At the r2SCAN level, the (0001) face of Pt<sub>2</sub>TlSe<sub>3</sub> (P-3m1) shows a specific surface energy of 0.09 J/m2.
According to r2SCAN+U, the (100) surface of LiCuO2 (P21/m) has a specific surface energy of 0.16 J/m2.
According to r2SCAN, the (2-1-16) face of akimotoite (MgSiO<sub>3</sub>) (R-3) has a specific surface energy of 1.34 J/m2.
At the r2SCAN level, the (0001) surface of Sn3Si2O(PO4)6 (R-3) shows a specific surface energy of 1.03 J/m2.